DFT results

rhombohedral ScTe7S16 in R-3m
functional: HSE06+D3
volume per atom: 23 A^3/atom

rhombohedral AlHgSbTe in R3m
functional: r2SCAN+rVV10
ρ: 6.26 g/cm^3
E_compound − E_competing phases: 42 meV/atom
cohesive energy: 2.66 eV/atom